Calculated properties

Task: estimate the LAK result for MnIrCoGe [F-43m, no. 216] (at 12 GPa).
Answer: density of electronic states g(E) within roughly 0.2 eV on either side of the Fermi level 0.240 states/eV per atom, average electron speed at the Fermi level 6.518 10⁵ m/s, spin polarization near the Fermi level 74.80 % and maximum spin magnetic moment on a single atom 3.555 Bohr magnetons

Q: What does r²SCAN+D3(BJ) give for MgPd5As [P4/mmm, no. 123]?
A: The atomic volume is 15.4 A^3/atom.

Task: estimate the r²SCAN result for In2Ga4NP4As [P1] (remark: without LO-TO splitting).
Answer: highest optical phonon frequency at Γ 542 cm-1

Task: estimate the MACE-MPA-0 (machine-learned potential) result for Na2Li2ZrO4 [C2/m, no. 12].
Answer: bulk modulus B 61 GPa

Q: What does r²SCAN give for Cd5Mn3Se4Te4 [R3m] (on the lattice of Cd5Zn3Se4Te4)?
A: The maximum spin magnetic moment on a single atom is 4.557 Bohr magnetons.

Task: estimate the PBEsol result for V2TaSn [Cmcm] (-2.25% biaxial strain in the (001) plane, other dimensions held).
Answer: density of electronic states g(E) within roughly 0.2 eV on either side of the Fermi level 0.847 states/eV per atom, energy relative to the unstrained structure 21.09 meV per atom and average in-plane stress (tensile positive) -9.995 GPa

Task: estimate the rVV10 result for Zr2SnPtS8 [P3m1].
Answer: softest optical mode frequency at q = 0 (negative if unstable) 20.16 cm-1

Q: What does HSE06 give for SrAu2MgSn [I-4m2, no. 119]?
A: The C33 is 88.96 GPa, the C44 is 22.82 GPa, the Poisson's ratio (Voigt–Reuss–Hill average) is 0.348, the longitudinal sound velocity vl (polycrystalline) is 3.272 km/s, the transverse acoustic velocity vT in polycrystalline form is 1.579 km/s and the Debye characteristic temperature from elastic data is 182.0 K.

Task: estimate the HSE06 result for CuAl3 [Pm-3m, no. 221].
Answer: calculated bandgap 0.00 eV

Task: estimate the LDA result for ordered In0.5Ga0.5P0.5As0.5 [Pmm2, no. 25] (uniaxial [001] strain of -3.6%, laterally clamped).
Answer: energy relative to the unstrained structure 10.80 meV per atom and stress along the uniaxial loading direction (positive for tension) -4.096 GPa

Task: estimate the GFN1-xTB (tight binding) result for Ni3Si [Pm-3m] (+2% uniaxial strain along [110]) (remark: without LO-TO splitting).
Answer: highest optical phonon frequency at Γ 160 cm-1

Q: What does PBEsol+SOC give for VCuAs [P4/nmm]?
A: The density of electronic states g(E) within roughly 0.4 eV on either side of the Fermi level is 0.590 states/eV per atom.

Task: estimate the PET-OMAD-S (machine-learned potential) result for SrBePH [P3m1, no. 156].
Answer: softest optical mode frequency at q = 0 (negative if unstable) 192.2 cm-1

Q: What does LDA give for TiSiO4 [I-4, no. 82] (remark: doubtful)?
A: The electron band mass is 3.33 mₑ.

Q: What does optB88-vdW give for CsNa2Bi [Pmmn, no. 59]?
A: The atomic volume is 40.1 A^3/atom.

Task: estimate the LDA result for Au3InBi2 [I4/mmm, no. 139].
Answer: atomic volume 23.6 A^3/atom